monoclinic SnP2O6 (space group P21/c, #14), 119Sn Mössbauer spectrum
functional: r²SCAN+rVV10
Sn Mössbauer isomer shift with respect to CaSnO3 or SnO2: 3.66 mm/s
QS(Sn): 1.61 mm/s
principal EFG component Vzz at the Sn site: -19.4 ×10²¹ V/m²
Sn-site field-gradient asymmetry parameter: 0.08

orthorhombic Au12In3Sn (space group Pmm2, #25), 119Sn Mössbauer spectrum
functional: r2SCAN meta-GGA
Sn Mössbauer isomer shift with respect to CaSnO3 or SnO2: 2.33 mm/s
QS(Sn): 0.39 mm/s
principal EFG component Vzz at the Sn site: -4.72 ×10²¹ V/m²
Sn-site field-gradient asymmetry parameter: 0.12